Calculated properties

| Compound | Case | Method | M_tot per cell [μB] | Largest atomic spin magnetic moment [μB] |
|---|---|---|---|---|
| bridgmanite (magnesium metasilicate) | copper on the magnesium site, 1 in 8 | LDA | 0.999 | 0.589 |